[r2SCAN+rVV10] La2SnTe4 (I-42d, #122): average volume per atom = 32 Å3/atom